DFT results

- InSn2Sb in I-42d, #122, (110) surface, 9.3 Å slab: r²SCAN (remark: doubtful: the k-mesh, or the interpolation on it, may be too coarse) WF 4.17 eV